1. Ti5Si3 (P63/mcm, #193), bromine in an interstitial position (Br_i), under 1 bar of Br2, if no compound forms: RPBE on rescaled r²SCAN geometries (remark: not checked against measurements) log₁₀ solubility of Br (Br/host atomic ratio) at 100 °C -10.7, log₁₀ solubility of Br (Br/host atomic ratio) at 400 °C -8.6, log₁₀ solubility of Br (Br/host atomic ratio) at 800 °C -7.5